Calculated properties

HgAs2O6 in P-31m was studied in HSE06@PBE, where its computed band gap Eg equals 2.40 eV.